Calculated properties

Cu4 Mo5 O17 in #2 | DFT (r2SCAN) | splitting of the top two valence bands: 0.01 eV
N8 Na3 Ta3 W1 in #166 | DFT (r2SCAN) | splitting of the top two valence bands: 0.00 eV
Br3 Cs1 P1 in #2 | r2SCAN+rVV10 | splitting of the top two valence bands: 0.32 eV
Dy2 O3 in #167 | DFT (r2SCAN) | splitting of the top two valence bands: 0.01 eV